Simulation summary

1. CsNa2Sb [R-3m]: PBEsol theoretical smallest direct gap 0.376 eV
2. Ba2Pd6GaAs [R-3m, rhombohedral], -1% strain applied along the [0001] axis: r²SCAN mean transverse strain 0.344 %
3. ordered PbSnS0.5Te1.5 [P4mm, tetragonal]: r²SCAN (remark: doubtful) extinction coefficient at 589 nm 3.554
4. BaSrInVO6 [F-43m, cubic]: PBEsol (remark: doubtful) hole mass (harmonic mean over directions) 1.220 m_e